DFT results

crystal & symmetry & case & functional & remark & result \\
\hline
bixbyite In2O3 & Ia-3 & N on O's site, charge 0, spin 1/2, about C1 symmetry, nucleus: In with 1 N at 2.13 Å and 5 O at 2.17 to 2.25 Å, 2.13 Å from the atom with the most spin & PBEsol on HSE06 geometries & - & quadrupole coupling eQVzz/h of ¹¹⁵In -191 MHz; net spin on the atom (in its Voronoi cell) -0.006 electrons \\
the aqueous oxidation of the Si-Si bond of Si(OH)3-SiH3 (a cluster model of silicon) by Br2 & - & 3 further explicit waters, etchant at 1 mol/L, one-step oxidation & r²SCAN-D4/SMD//B3LYP-D4 & this method missed its lab check; a structure keeps a stray imaginary mode & Gibbs energy of the reactant complex relative to the separated reactants (25 °C) 17.9 kJ/mol \\
β-Si3N4(0001) with 6.0 OH and 6.0 NH per nm² & - & reaction EtOH → OEt* + H* (by O-H scission, opening one of the surface's Si-N bonds; EtOH = ethanol), 1.50 nm² cell & r²SCAN+rVV10 & this method missed its lab check on barriers; the slab has a lower form & activation barrier (from the adsorbed state) 2.33 eV; transition-state energy (relative to the separated reactants) 1.54 eV \\
gaseous SbMe2(SMe) & - & name: (methanethiolato)dimethylantimony & ωB97X-D3(BJ) & - & zero-point energy 3.059 eV \\
calcium-doped Hf0.5Zr0.5O2, monoclinic P21/c polymorph, 6.25% cation-site substitution, 3.12% of O sites vacant as compensation & - & on a (111) polar-phase template at 0% epitaxial strain, in its own energetically favored orientation, one Hf15Zr15Ca2O62 quasirandom configuration & r²SCAN+rVV10 & the monoclinic phase is strongly distorted & volume per cation site 35.42 Å³; mean in-plane stress (positive if tensile) 2.9 GPa \\
theta-Al2O3 & - & fluorine on the oxygen site, charge 0, spin 1/2, on the O site with 3 Al at a mean 1.79 Å, about Cs symmetry, nucleus: Al with 6 O at 1.84 to 2.01 Å, 3.23 Å from the atom with the most spin, mean of 2 alike & HSE06 hybrid DFT & this charge is never the stable one & net spin on the atom (in its Voronoi cell) 0.006 electrons; net s spin on the atom (in its PAW sphere) 0.003 electrons; net p spin on the atom (in its PAW sphere) 0.003 electrons; net d spin on the atom (in its PAW sphere) 0.001 electrons \\
reaction MgCl(g) → Mg(g) + Cl(g) & - & - & CCSD(T)//ωB97X-D3(BJ) & not checked against measurements & bond dissociation energy at 0 K 3.20 eV \\
hexagonal La2O3 & P-3m1 & Sc on La's site & r²SCAN with HSE06 band edges & less sure for a partly filled d or f shell; r2SCAN misplaces the host's 4f levels; the carriers may be the host's own; a charge may not be stable; the host's gap may be too narrow & transition level above valence band (+2/0) 0.83 eV; transition level below conduction band (+2/0) 4.45 eV \\
adsorbate-free Ru(0001) & - & C atom (bonded to 3 H and N; one of 8 alike) of intact adsorbed Zr(NMe2)4, θ = 0.99 nm⁻² & PBEsol ΔSCF on r²SCAN+rVV10 geometries & its lab check passed, but had no case like this & core-level C 1s binding energy (from the Fermi level, calibrated to one measured line) 285.35 eV \\
skutterudite LaOs4Sb12 & - & structure optimized with r2SCAN & HSE06 hybrid DFT & - & product ρλ of resistivity and mean free path (constant mean free path) 36.9 ×10⁻¹⁶ Ω m² \\
gaseous MoH(CO)5 & - & name: pentacarbonylhydridomolybdenum & ωB97X-D3(BJ) & - & largest C-Mo-H angle 147 degrees \\
amorphous multicomponent oxide with In, Ga and Zn cations in a mole ratio of 5:1:6 & - & O atom (bonded to 1 In and 3 Zn; 3.49 Å from the defect) (the lower in coupling of 2 such) at an O vacancy holding one H (charge -1; as H on metal; the missing O was bonded to 2 In and 2 Zn; nearest metals Zn at 1.8 Å, In at 2.0 Å, Zn at 2.3 Å, In at 2.7 Å and In at 3.7 Å) & HSE06 on r²SCAN geometries & such values missed their lab check; a learned potential made the glass; it may ionize in a larger cell; metals trap two of the electrons, and in HSE06 such forms are almost never as stable as charge +1 & quadrupole coupling C_Q of ¹⁷O 1.45 MHz \\